{"formula": "adsorbed Ru(CH₂CHCHCH₂)(CO) on Ru(0001)", "xc": "rev-vdW-DF2", "C–O bond distance in the adsorbate [Å]": 1.19}
{"formula": "adsorbed HCHO on Al/Co-terminated CoAl(110)", "xc": "rev-vdW-DF2", "C–O bond distance in the adsorbate [Å]": 1.39}
{"formula": "MoCp(CO)(NO) adsorbed on Mo(110)", "xc": "rev-vdW-DF2", "C–O bond distance in the adsorbate [Å]": 1.35, "Mo–N bond distance in the adsorbate [Å]": 2.10, "N–O bond distance in the adsorbate [Å]": 1.48}
{"formula": "HCHO* on tetragonal MoSi₂(110) (Mo/Si termination)", "xc": "rev-vdW-DF2", "C–O bond distance in the adsorbate [Å]": 1.45}